Simulation summary

| Formula | System | Method | Remark | Result |
|---|---|---|---|---|
| hcp Ru (40-41)[1-210] symmetric tilt boundary | - | LAK + Landauer transport | the same calculation in r2SCAN missed its lab check | specific resistance 0.613 fΩ m²; average probability of electron reflection 47.0 %; specific Landauer conductance (per unit area) 0.7670 ×10¹⁵ S/m² |
| Σ59 (7-13)[11-2] symmetric tilt grain boundary in fcc Ir | - | r2SCAN + Landauer transport | this method missed its lab check | specific resistance 0.624 fΩ m²; average probability of electron reflection 56.0 %; specific Landauer conductance (per unit area) 0.8979 ×10¹⁵ S/m² |
| bcc W(110) / 7 atomic planes of N-terminated rock-salt TiN(111) / fcc Cu(111) junction | bottom/middle/top, surface cell ratio 10:9:12, ε_max = 2.2%, in-plane rotation of close-packed rows between adjacent crystals 0° (lower interface), 29° (upper interface) | PBEsol + spin-orbit coupling + Landauer transport | the same calculation in r2SCAN missed its lab check on sharp joins of pure metals; an idealized interface | specific resistance 9.63 fΩ m²; mean probability of electron backscattering into the lower W for incidence from that side 88.1 %; mean electron reflection probability for incidence from the upper Cu 91.6 %; specific Landauer conductance (per unit area) 0.09332 ×10¹⁵ S/m² |
| hcp Ru(0001) / about 10 Å of melt-quenched TiN / hcp Ru(0001) junction | most stable of 3 small samples, stacking sequence given bottom to top, close-packed rows aligned | LAK + Landauer transport | the same calculation in r2SCAN missed its lab check on sharp joins of pure metals; a learned potential made the glass | specific resistance 4.60 fΩ m²; average probability of electron reflection 88.7 %; specific Landauer conductance (per unit area) 0.1925 ×10¹⁵ S/m² |
| TaN (41-54) twin boundary (WC type) | - | PBEsol + Landauer transport | the same calculation in r2SCAN missed its lab check on pure metals' clean boundaries; a lower structure may exist; sensitive to the cell, as the crystal has few channels | specific resistance 46.8 fΩ m²; average probability of electron reflection 65.9 %; specific Landauer conductance (per unit area) 0.01409 ×10¹⁵ S/m² |
| hcp Ru(0001) / R-3m CaSi2(11-20) junction | stack given from the bottom upwards, 32:3 matched surface cells, coherency strain up to 1.1%, azimuthal misorientation 16° between successive crystals' close-packed rows | LAK + Landauer transport | the same calculation in r2SCAN missed its lab check on sharp joins of pure metals; an idealized interface; sensitive to the cell, as the crystal has few channels; a lower structure may exist | specific resistance 5.48 fΩ m²; mean probability of electron backscattering into the lower Ru for incidence from that side 93.2 %; average electron reflection probability on incidence from the upper CaSi2 32.1 %; specific Landauer conductance (per unit area) 0.1143 ×10¹⁵ S/m² |
| fcc-Cu(111)/hcp-Ti(0001)/fcc-Cu(111) with a 7-atomic-layer Ti film | layers named in order from the bottom, domain matching 4:3:4 in surface cells, strain within 0.4%, close-packed rows offset in azimuth by 30° then 30° relative to the preceding layer, one lead twinned relative to the other | LAK + Landauer transport | the same calculation in r2SCAN missed its lab check on sharp joins of pure metals; an idealized interface | specific resistance 7.18 fΩ m²; average probability of electron reflection 88.9 %; specific Landauer conductance (per unit area) 0.1238 ×10¹⁵ S/m² |
| MoP (22-41) twin boundary (WC type) | - | r2SCAN + Landauer transport | this method missed its lab check on pure metals' clean boundaries | specific resistance 3.59 fΩ m²; average probability of electron reflection 68.8 %; specific Landauer conductance (per unit area) 0.1917 ×10¹⁵ S/m² |